Calculated properties

formula; case; functional; remark; result
(101) surface of α-cristobalite SiO2 with a single-silanol density of 4.9 nm⁻²; "N atom (in C4H14N3Sn; bonded to 2 C and Sn; one of 2 alike) of the adsorbed product of the step O-Sn(NMe2)3* + NH3 → O-Sn(NH2)(NMe2)2* + HNMe2 (earlier: Sn(NMe2)4 binds at O-H and loses NMe2 as HNMe2), coverage 0.61 per nm²"; PBEsol ΔSCF on r2SCAN+rVV10 geometries; "its lab check passed, but had no case like this; the product may have lower forms"; N 1s core-electron binding energy (CEBE) from the adsorbate-free substrate's vacuum level on a scale anchored to one measured line 404.28 eV
bare TiN(100); "surface N atom (bonded to 5 Ti, and to Mo of the adsorbate; level with the adsorbate-free surface's top heavy atom) beside the adsorbed product of the step MoF6 → MoF5* + F*, coverage 0.86 per nm²"; PBEsol ΔSCF on r2SCAN+rVV10 geometries; "its lab check passed, but had no case like this; the program warned about the relaxation's electronic state; may be in another magnetic state; the product may have lower forms"; "N 1s binding energy (referenced to the Fermi level, calibrated to one measured line) 397.36 eV; N 1s core-level shift with respect to the substrate line -0.08 eV"
hydroxylated α-Al2O3(0001), with 15.3 bridging OH per nm²; "N atom (in NH2; bonded to 2 H, and to O of the surface; accepting an H bond from O) of reacted NH (turned into NH2 (with H from the slab, on O)), coverage 0.73 per nm²"; PBEsol ΔSCF on r2SCAN+rVV10 geometries; other products may be lower; N 1s core-electron binding energy (CEBE) from the adsorbate-free substrate's vacuum level on a scale anchored to one measured line 404.49 eV
β-Si3N4 (0001) surface without adsorbates; "surface N atom (bonded to 2 Si, and to Zn of the adsorbate; 0.2 Å below the adsorbate-free surface's top heavy atom; N-Si 1.63 to 1.74 Å, N-adsorbate Zn 2.17 Å) beside reacted ZnEt2 (split into C2H5Zn (on N and Si) and C2H5 (on Si)), coverage 0.67 per nm²"; HSE06 ΔSCF on r2SCAN+rVV10 geometries; "its lab check passed, but had no case like this; the surface is metastable, as it has a lower form; other products may be lower"; "N 1s core-electron binding energy (CEBE) from the adsorbate-free substrate's vacuum level on a scale anchored to one measured line 402.87 eV; N 1s core-level shift with respect to the substrate line 0.21 eV"
(010)-oriented monoclinic ZrO2 between two (001)-oriented TiN electrodes; mean line of the regular N atoms inside the electrode in a stack; LAK ΔSCF on r2SCAN geometries; "one small model of the interface; the stack has a lower, rebuilt form"; N 1s binding energy relative to the Fermi level, calibrated to one measured line 396.97 eV
Ru(0001), with a quarter layer of O in hcp hollows (2×2); N atom (bonded to 2 C and Hf, and to Ru of the surface) of intact adsorbed HfCp(NMe2)3, coverage 0.99 per nm²; r2SCAN ΔSCF on r2SCAN+rVV10 geometries; its lab check passed, but had no case like this; N 1s binding energy (referenced to the Fermi level, calibrated to one measured line) 398.02 eV
bare NiSi (010) substrate (Pnma axes, b < a, c); N atom (bonded to 2 C, and to Si of the surface) of intact adsorbed pyridine, coverage 0.89 per nm²; RPBE ΔSCF on r2SCAN+rVV10 geometries; "its lab check passed, but had no case like this; the thin slab distorts; the surface is metastable, as it has a lower form"; N 1s binding energy (referenced to the Fermi level, calibrated to one measured line) 398.84 eV
clean Cu(111); "N atom (bonded to 2 C and Si, and to Cu of the surface; one of 2 alike) of intact adsorbed SiMe2(NMe2)2, coverage 1.14 per nm²"; PBEsol ΔSCF on r2SCAN+rVV10 geometries; "its lab check passed, but had no case like this; the hole is probably overscreened in this small cell"; N 1s binding energy (referenced to the Fermi level, calibrated to one measured line) 399.46 eV
HfO2 (amorphous, 6.7 surface OH per nm²); "N atom (in C11H24HfN3; bonded to H, 2 C and Hf; donating an H bond to O) of reacted HfCp(NMe2)3 (split into C9H17HfN2 (on O) and C2H7N (with H from the slab, with no bond to the surface)), coverage 0.84 per nm²"; HSE06 ΔSCF on r2SCAN+rVV10 geometries; "its lab check passed, but had no case like this; one small patch, and a learned potential made the glass; other products may be lower"; N 1s core-electron binding energy (CEBE) from the adsorbate-free substrate's vacuum level on a scale anchored to one measured line 403.51 eV
hydroxylated (111)-oriented slab of bixbyite In2O3 with 3.4 bridged OH groups per nm²; "N atom (in C6H6N; bonded to H and C, and to In of the surface) of the adsorbed product of the step OH* + aniline → NHPh* + H2O, coverage 0.56 per nm²"; HSE06 ΔSCF on r2SCAN+rVV10 geometries; the product may have lower forms; N 1s core-electron binding energy (CEBE) from the adsorbate-free substrate's vacuum level on a scale anchored to one measured line 401.86 eV
bare W(110); "N atom (in C6H18N3Ti; bonded to 2 C and Ti, and to W of the surface; one of 2 alike) of the adsorbed product of the step Ti(NMe2)4 → Ti(NMe2)3* + NMe2*, coverage 0.88 per nm²"; PBEsol ΔSCF on r2SCAN+rVV10 geometries; "its lab check passed, but had no case like this; the product may have lower forms"; N 1s binding energy (referenced to the Fermi level, calibrated to one measured line) 398.61 eV
AlN(0001), with three F for every four top Al atoms; -; PBEsol ΔSCF on r2SCAN+rVV10 geometries; "its lab check passed, but had no case like this; the slab has an unscreened polarization field"; interior N 1s BE (depth ≈ 5 Å, vs. E_vac, one-point calibration to experiment) 403.47 eV
unfunctionalized (0001) face of hexagonal La2O3; "N atom (in C6H18HfN3; bonded to 2 C and Hf; one of 2 alike) of the adsorbed product of the step Hf(NMe2)4 → Hf(NMe2)3* + NMe2*, coverage 0.83 per nm²"; r2SCAN ΔSCF on r2SCAN+rVV10 geometries; "its lab check passed, but had no case like this; the product may have lower forms; a little less sure, as it converged slowly"; N 1s core-electron binding energy (CEBE) from the adsorbate-free substrate's vacuum level on a scale anchored to one measured line 401.48 eV
Ir(111) surface with a 1/4 ML (2×2) oxygen overlayer in fcc hollow sites; N atom (bonded to 2 H and C, and to Ir of the surface) of intact adsorbed aniline, coverage 0.98 per nm²; PBEsol ΔSCF on r2SCAN+rVV10 geometries; "its lab check passed, but had no case like this; a bond of the surface opens"; N 1s binding energy (referenced to the Fermi level, calibrated to one measured line) 400.36 eV
bare NiAl(110); N atom (bonded to 2 C and Si) of intact adsorbed SiH(NMe2)3, coverage 1.08 per nm²; RPBE ΔSCF on r2SCAN+rVV10 geometries; "its lab check passed, but had no case like this; at best metastable, as a reacted form is lower; the hole is probably overscreened in this small cell; a charge-transfer final state, so the main line may lie higher"; N 1s binding energy (referenced to the Fermi level, calibrated to one measured line) 400.05 eV
Mo(110), with half a layer of O in threefold hollows (2×1); "N atom (in H6NSi3; bonded to 3 Si) of reacted trisilylamine (split into H6NSi3 (on Mo and O) and 3 × H (on Mo)), coverage 0.89 per nm²"; r2SCAN ΔSCF on r2SCAN+rVV10 geometries; "its lab check passed, but had no case like this; other products may be lower"; N 1s binding energy (referenced to the Fermi level, calibrated to one measured line) 397.62 eV
clean RuAl(110); "N atom (in H4NSi3; bonded to 3 Si) of reacted trisilylamine (split into H4NSi3 (on Al and Ru) and 5 × H (on Ru)), coverage 1.00 per nm²"; r2SCAN ΔSCF on r2SCAN+rVV10 geometries; "its lab check passed, but had no case like this; other products may be lower"; N 1s binding energy (referenced to the Fermi level, calibrated to one measured line) 396.25 eV
(010)-oriented monoclinic HfO2 between two (001)-oriented TiN electrodes with O added at an areal density of 3.7 nm⁻²; "N atom (bonded to 1 H at 1.04 Å and 3 Ti at 2.15 to 2.29 Å; bonded to the added H; 2.1 Å into the electrode from the electrode's outer plane) at interstitial H (2.7 Å into the electrode from the electrode's outer plane) in a stack"; r2SCAN ΔSCF; "atoms' shifts narrowly missed their lab check; one small model of the interface"; "N 1s binding energy relative to the Fermi level, calibrated to one measured line 397.75 eV; N 1s XPS peak shift on the binding-energy scale, measured from the mean position inside the defect-free electrode 0.59 eV"